| formula | system | method | result |
|---|---|---|---|
| the gas-phase ligand exchange Ti(CH3)Cl3 + SiH2Cl2 → TiHCl3 + SiHCl2CH3 | - | ωB97X-D3(BJ) | r(Ti–C) of the reacting bond in the first reactant 2.01 Å; Mayer bond index for the Ti-C bond that reacts in the first reactant 1.20; Hirshfeld atomic charge on titanium in reactant 1 0.45 e; d(Si–H) of the reacting bond in the second reactant 1.47 Å; BO_Mayer(Si–H) of the reacting bond in reactant 2 0.94; Hirshfeld charge on Si in the second reactant 0.35 e |
| gas-phase ligand exchange Ti(CH3)2Cp2 + Si2H6 → TiH(CH3)Cp2 + CH3SiH2SiH3 | - | ωB97X-D3(BJ) | r(Ti–C) of the reacting bond in the first reactant 2.14 Å; Mayer bond index for the Ti-C bond that reacts in the first reactant 1.11; Hirshfeld atomic charge on titanium in reactant 1 0.34 e; d(Si–H) of the reacting bond in the second reactant 1.49 Å; BO_Mayer(Si–H) of the reacting bond in reactant 2 0.95; Hirshfeld charge q(Si) at the reaction centre of the second reactant 0.2 e |
| gaseous Ti(CH2Ph)Cl3⁻ | doublet, anion of: (benzyl)trichlorotitanium | ωB97X-D3(BJ) | Ti–C interatomic distance (central atom to ligand) 2.120 Å; shortest Ti–Cl bond length (central atom to ligand) 2.287 Å; max. central atom-ligand distance d(Ti-Cl) 2.302 Å; minimum bond angle θ(C–Ti–Cl) 102 deg; maximum C–Ti–Cl valence angle 108 deg; smallest angle subtended at titanium by two bonded chlorine atoms 107 deg |
| gas-phase ligand exchange TiCpCl3 + AlH3 → TiHCl3 + AlH2Cp | - | ωB97X-D3(BJ) | r(Ti–C) of the reacting bond in the first reactant 2.32 Å; Mayer bond index for the Ti-C bond that reacts in the first reactant 2.13; Hirshfeld atomic charge on titanium in reactant 1 0.35 e; d(Al–H) of the reacting bond in the second reactant 1.59 Å; BO_Mayer(Al–H) of the reacting bond in reactant 2 0.95; Hirshfeld charge on Al in the second reactant 0.49 e |
| the gas-phase ligand exchange Ti(CH3)I3 + Al(CH3)3 → Ti(CH3)2I2 + Al(CH3)2I | - | ωB97X-D3(BJ) | d(Ti–C) of the new bond in the first product 2.02 Å; Mayer bond order between the newly bonded Ti and C atoms in the first product 1.20; Hirshfeld charge q(Ti) in the first product 0.37 e; Al-I distance (new bond, second product) 2.47 Å; Mayer bond order (MBO) of the newly formed Al–I bond in the second product 1.13; Hirshfeld charge at the Al center of the second product 0.53 e |